DFT results

Crystal; Space group; System; Theory; Remark; Result
zinc tungstate (ZnWO4); P2/c, #13; Ni-on-Zn substitution, 1 in every 4 substituted; HSE06; -; "a-axis length 4.677 Å; lattice parameter b 5.724 Å; unit cell dimension c 4.910 Å; mean distance between the dopant and its 6 nearest neighbours 2.086 Å; volume change per atom -0.797 %"
(110)-oriented Rh2CoSe6 surface; C2/m, #12; 14.3 Å thick; HSE06; doubtful: it includes the strain energy of another functional's geometry; surface energy γ 1.18 J m⁻²